Calculated properties

At the PBEsol+D3 level, CTe2 (Pbcn) (remark: doubtful) shows an average electron effective mass of 0.83 m_0.
According to DFT (r2SCAN), RbMg4Sb3 (P4/mmm) (ε_[001] = +0.5%, uniaxial) has an average electron effective mass of 0.38 m_0.
At the DFT (LDA) level, C2H8N6NiS2 (P21/c) (at 1 GPa) shows an average electron effective mass of 2.35 m_0.
According to r2SCAN+rVV10, SrPtS2O (Cmcm) has an average electron effective mass of 0.59 m_0.
At the DFT (LDA) level, ScCuS2 (R-3m) shows an average electron effective mass of 0.61 m_0.
According to TASK, SrPtCl6 (R-3m) (at the lattice parameters of SrPtBr6) (remark: doubtful) has an average electron effective mass of 0.78 m_0.
At the DFT (r2SCAN) level, Si2H8N2 (P21/c) (pressurized to 2 GPa) shows an average electron effective mass of 0.59 m_0.
At the r2SCAN+SOC level, FrK2AgAu2Sb2 (C2/m) shows an average electron effective mass of 0.25 m_0.
According to r2SCAN+D3(BJ), Mg8SeTe7 (Fmm2) has an average electron effective mass of 0.22 m_0.
At the AM05 level, Sr10N4SeS3 (P1) (-1% biaxial strain in the (010) plane) shows an average electron effective mass of 0.28 m_0.
According to DFT (r2SCAN), InGa5AsSb5 (P3m1) (remark: doubtful: the gap is so narrow that the bands may be inverted) has an average electron effective mass of 0.02 m_0.
According to rev-vdW-DF2, InPO (C2/m) has an average electron effective mass of 0.22 m_0.
At the DFT (r2SCAN) level, La2NOCl (P3m1) shows an average electron effective mass of 0.71 m_0.
According to revTPSS, KAlSe2 (I4/mcm) (+1.2% (001) biaxial strain) has an average electron effective mass of 0.23 m_0.
According to DFT (r2SCAN), Cd2Be3Te5 (I-4m2) (remark: doubtful) has an average electron effective mass of 0.64 m_0.
At the HSE06+D3(BJ) level, C6H2B2Cl2O4 (P-1) (remark: doubtful) shows an average electron effective mass of 2.43 m_0.
According to BEEF-vdW, Lu2TaN3O (Immm) has an average electron effective mass of 0.24 m_0.
According to r2SCAN+D3(BJ), CH3F2NOS (P-1) has an average electron effective mass of 1.07 m_0.
At the r2SCAN+rVV10 level, RbAuF6 (R-3) (remark: doubtful) shows an average electron effective mass of 5.05 m_0.
At the DFT (LDA) level, Ca2GeS3 (C2/c) shows an average electron effective mass of 0.54 m_0.
At the DFT (LDA) level, Kr (Fm-3m) (at 3 GPa) shows an average electron effective mass of 0.38 m_0. In experiments on Kr (solid, Fm-3m) at ambient pressure, the electron mass is 0.5 m_e (from Wannier series of methyl iodide impurity, impurity absorption spectra).
According to DFT (r2SCAN), BaSe2Mo2O11 (Cmc21) (biaxially strained by +2.25% in the (010) plane, cell otherwise fixed) has an average electron effective mass of 2.48 m_0.
At the hybrid DFT (HSE06) level, CuInC4N4 (P-43m) shows an average electron effective mass of 2.14 m_0.
At the HSE06+D3 level, O (Cmme) shows an average electron effective mass of 0.80 m_0.